First-principles data

Compound, Symmetry, System, Functional, Remark, Result
Si36N22C28H54 model of a-SiCN:H at 39 at% H, -, "reaction Si-H + HF → Si-F + H2 of one molecule with one Si-H bond, at one 1.5 Å bond picked as typical, with the attacked Si bonded to 1 H, 1 N and 2 C, and the leaving H to 1 Si", r2SCAN+rVV10, "barely checked against measurements; the glass is a bond-switching model; probably about 0.2 eV too low, to judge by coupled cluster on molecules", transition state energy ETS (referenced to the free gas and pristine glass) 1.04 eV; transition-state energy above the molecule's lowest state beside the bond 1.44 eV
InGaZnO4, P2/m, "(V_Zn–V_Zn) defect complex, with its cations ordered, in its lowest form at each charge", hybrid DFT (HSE06), the pair may not be bound; an unsure charge correction; not checked against measurements, "relaxation volume in charge state -3 with the Fermi level at the valence band maximum -0.7 Å³; ΔV_rel (q = -3, EF = EC) -11.8 Å³"
gaseous SiMe3(acac), -, name: (acetylacetonato)trimethylsilane, ωB97X-D3(BJ), -, r(Si-C) (center to ligand) 1.865 Å; smallest silicon–oxygen internuclear separation (central atom to ligand) 1.683 Å; maximum Si–O distance (central atom to ligand) 5.526 Å; smallest C–Si–C bond angle 110 degrees; maximum bond angle θ(C-Si-C) 112 degrees; smallest ∠(C–Si–O) 90 degrees
Si2=N• dangling bond near the Si3N4/polar GaN interfaces, -, "1.8 Å into the amorphous Si3N4 from interface 2, the N face, (000-1), of GaN against Si3N4, total charge 0, reaction: among the atoms of N• + H2, a step that breaks N-H and N-H and forms N-H", LC-ωPBE + transition-state theory with a kT/h prefactor, "one path at one site in one model; a more direct path may be much lower; an end point may not be fully relaxed; more than one step, with one saddle converged; the products have a lower arrangement; not checked against measurements", "log10 kr (s⁻¹, ZPE-corrected, T = 125 °C) 10.4; log10 kr (s⁻¹, ZPE-corrected, T = 400 °C) 11.7"